## electron-impact cracking of MoOF4 gas to MoOF3⁺ + F + 2e⁻
PBE0-D3(BJ)//ωB97X-D3(BJ) results
remark: not checked against measurements
thermochemical threshold at 0 K: 13.41 eV